DFT results

Crystal & Symmetry & Method & Remark & Mixing enthalpy with respect to I41/a RuAgO4 and I41/a FeAgO4 [meV per atom] \\
\hline
FeRuAg2O8 & I-4, No. 82 & OFR2 & doubtful: the cell and its end members may not have kept one structure & -20.83 \\